## Zn6S5Te (space group R3), P dopant on a S site (P_S) (site 3 of 3), sublattice concentration 1/20
AK13 results
remark: doubtful
M_tot per cell: 1 μB

## NaScP2S6 (space group Fdd2), Mg substituting for Sc, 1 in 4
DFT (r2SCAN) results
M_tot per cell: 1 μB
maximum site-projected spin moment: 0.065 μB

## ZrTiGe2O8 (space group Cm), neutral Ge vacancy (V_Ge) (6-fold site), 36 atoms per supercell
LDA+U results
M_tot per cell: 4 μB
maximum site-projected spin moment: 1.012 μB

## Mg2ZnO3 (space group I4/mmm), P substituting for O (next to 2 Mg and 4 Zn), 1 in 15
DFT (PBEsol) results
remark: doubtful
M_tot per cell: 0.500 μB
maximum site-projected spin moment: 0.121 μB

## monoclinic AgCNS, Sb dopant on a S site (Sb_S), sublattice concentration 1/8
rev-vdW-DF2 results
M_tot per cell: 1 μB
maximum site-projected spin moment: 0.191 μB

## orthorhombic CdP2, Ni dopant on a P site (Ni_P) (site 2 of 2), sublattice concentration 1/16
r2SCAN+rVV10 results
remark: doubtful
M_tot per cell: 0.333 μB
maximum site-projected spin moment: 0.135 μB

## Rb2NaAsF6 (space group Fm-3m), Mg dopant on a Na site (Mg_Na), sublattice concentration 1/4
DFT (LDA) results
remark: doubtful
M_tot per cell: 0.407 μB
maximum site-projected spin moment: 0.085 μB

## magnesium copper vanadium oxide (MgCuVO4) (space group Cmcm), Ge dopant on a vanadium site (Ge_V), sublattice concentration 1/6
r2SCAN-L results
M_tot per cell: 1 μB
maximum site-projected spin moment: 0.215 μB

## AlBrI2 (space group Cm), neutral Al vacancy (V_Al), 36 atoms per supercell
HSE06+D3(BJ) results
remark: doubtful
M_tot per cell: 1 μB

## magnesium cadmium zinc oxide (Mg3Cd2Zn2O7) (space group Cm), neutral Mg vacancy (V_Mg) (site 1 of 3), 42 atoms per supercell
DFT (r2SCAN) results
M_tot per cell: 2 μB
maximum site-projected spin moment: 0.421 μB

## SiC2N4 (space group Pn-3m), Au dopant on a Si site (Au_Si), sublattice concentration 1/8
rev-vdW-DF2 results
M_tot per cell: 3 μB
maximum site-projected spin moment: 0.747 μB

## zinc-blende BeS (space group F-43m), Bi dopant on a Be site (Bi_Be), x_Bi = 12.5%
DFT (r2SCAN) results
remark: doubtful
M_tot per cell: 0.376 μB
maximum site-projected spin moment: 0.090 μB